Calculated properties

the barium strontium niobium oxide Ba2SrNb2O8 (space group R-3m, no. 166) was studied in HSEsol (remark: doubtful: it includes the strain energy of another functional's geometry), where its E_mix (ref. Ba3Nb2O8 and Sr3Nb2O8, both R-3m) equals 16.65 meV atom⁻¹.